Calculated properties

rev-vdW-DF2 run on the reaction Rh(CH2CHCH2)(CO)* → Rh(CO)* + CH2CHCH2* on Rh(111) (remark: DFT didn't follow the whole path) finished: d_TS(Rh-C), breaking bond = 2.10 Å, abs(ν_imag) at the TS, rigid slab = 41 cm⁻¹, net Bader charge on the adsorbate in the activated complex = -0.25 e, ZPE correction to the forward barrier = -0.10 eV